Calculated properties

With r²SCAN+rVV10, we obtain for monoclinic Bi2MnO3F3 (P21, No. 4) a maximum atomic magnetic moment μ_max of 3.15 μ_B, a Js of 0.00 T and a ferromagnetic stabilization energy relative to the lowest competing magnetic order of -1 meV per magnetic atom.
Calculations on MgMnVTe3 (P-6m2) with r²SCAN+rVV10 yield a maximum atomic magnetic moment μ_max of 4.43 μ_B, a Js of 0.00 T and a ferromagnetic stabilization energy relative to the lowest competing magnetic order of -123 meV per magnetic atom.
With r²SCAN+rVV10, we obtain for Be3MnTe4 (I-42m) a maximum atomic magnetic moment μ_max of 4.31 μ_B, a Js of 0.00 T and a ferromagnetic stabilization energy relative to the lowest competing magnetic order of -8 meV per magnetic atom.
Calculations on trigonal LiMnGeF7 (P3, No. 143) with r²SCAN+rVV10 (remark: the magnetic order is undecided) yield a maximum atomic magnetic moment μ_max of 4.24 μ_B, a Js of 0.18 T and a ferromagnetic stabilization energy relative to the lowest competing magnetic order of -15.7 meV per magnetic atom.